HSE06 predicts that Mg3HgAu2 (P4/mmm, #123) (in the unit cell of Mg3IrAu2) has a density of states within about 0.2 eV of the Fermi level of 0.217 states/eV per atom.
rev-vdW-DF2 predicts that Au2Ga2S3Se (R3m, #160) (in the unit cell of In2Ga2S3Se) has a density of states within about 0.2 eV of the Fermi level of 0.292 states/eV per atom.
LDA predicts that RhCu2 (Cmcm, #63) (in the unit cell of NiCu2) has a density of states within about 0.2 eV of the Fermi level of 0.925 states/eV per atom.
HSE06 predicts that Rb2PbSb2 (Ibam) has an energy of formation of -0.31 eV/atom.